First-principles data

Formula & System & Method & Remark & Result \\
\hline
a 4-atom Bi cluster on bare rutile TiO2(110) & lowest flat-lying form & r2SCAN+rVV10 & depends on the slab's thickness & shortest intracluster Bi–Bi distance 2.99 Å; d_min to surface O 2.18 Å; Q_Bader of the cluster 0.78 e; ms of the cluster (Hirshfeld, net) 0.0 μB; cluster–substrate binding energy excluding the relaxation of the detached cluster (positive = bound) 2.09 eV \\
3-atom Bi cluster supported on H-covered Ru(0001) (one full layer of H, all in fcc hollows) & lowest-energy 3D or upright configuration & r2SCAN+rVV10 & - & shortest intracluster Bi–Bi distance 2.90 Å; d_min to surface H 2.31 Å; Q_Bader of the cluster 0.64 e; ms of the cluster (Hirshfeld, net) 0.0 μB; cluster–substrate binding energy excluding the relaxation of the detached cluster (positive = bound) 2.71 eV \\